First-principles data

LaCo<sub>2</sub>Ga<sub>2</sub> intermetallic [I4/mmm] by DFT (r2SCAN) => absorption cross section per unit volume of a small sphere in water from 400 to 700 nm 19 μm²/μm³, absorption cross section per unit volume of a small sphere in water from 700 to 1350 nm 4.3 μm²/μm³
yttrium palladium selenide (Y<sub>6</sub>PdSe<sub>5</sub>) [C2/m] by DFT (r2SCAN) => absorption cross section per unit volume of a small sphere in water from 400 to 700 nm 29 μm²/μm³, absorption cross section per unit volume of a small sphere in water from 700 to 1350 nm 8.2 μm²/μm³